{"compound": "Si6GeCSn4", "space_group": "C2", "method": "HISS", "volume [Å³/atom]": 22.2}
{"compound": "Ti2W2C3", "space_group": "I4/mmm", "method": "PBEsol", "wavenumber of the lowest-lying optical phonon at the Brillouin zone centre (negative if imaginary) [1/cm]": 131.9, "phonon-limited in-plane resistivity ρ_ab at room temperature [micro-ohm cm]": 29.51, "phonon resistivity ρ_ph parallel to c at room temperature [micro-ohm cm]": 47.89, "electron-phonon mass enhancement parameter λ": 0.647, "electron mean free path (EMFP) at room temperature [nm]": 3.285}
{"compound": "Sb4S5", "space_group": "P21", "system": "at p = 2 GPa", "method": "MACE-MPA-0+D3(BJ) (machine-learned potential)", "remark": "doubtful: it relaxed to a cell whose proportions differ from the given one's by over 8%; without LO-TO splitting", "maximum zone-center phonon frequency (no LO-TO splitting) [1/cm]": 342}
{"compound": "ZnHfO3", "space_group": "R-3", "method": "SevenNet-l3i5 (machine-learned potential)", "volume [Å³/atom]": 11.9}
{"compound": "Sn2AsS", "space_group": "R-3m", "method": "PBEsol", "DOS near E_F (about ±0.2 eV) [states/eV per atom]": 0.525}
{"compound": "TiRuIr6", "space_group": "P4/mmm", "method": "HSE06", "DOS near E_F (about ±0.2 eV) [states/eV per atom]": 0.606}
{"compound": "ZrAgCu", "space_group": "I4mm", "method": "PBEsol+SOC", "DOS near E_F (about ±0.2 eV) [states/eV per atom]": 0.549}
{"compound": "W3Ti", "space_group": "Pmm2", "system": "on the lattice of W3Mo", "method": "HSE06", "remark": "doubtful", "DOS near E_F (about ±0.2 eV) [states/eV per atom]": 0.633}
{"compound": "TiNb2Ga", "space_group": "P4/mmm", "method": "PET-OMat-S (machine-learned potential)", "formation energy per atom [eV atom⁻¹]": -0.23}
{"compound": "WRh2Al", "space_group": "P4/mmm", "method": "PBEsol+SOC", "DOS near E_F (about ±0.2 eV) [states/eV per atom]": 0.307, "average v_F [10⁵ m/s]": 5.984}
{"compound": "Mo3N", "space_group": "P-6m2", "method": "HISS", "calculated band gap [eV]": 0.00}
{"compound": "NbNi5", "space_group": "P-62m", "method": "r2SCAN", "formation energy per atom [eV atom⁻¹]": -0.14}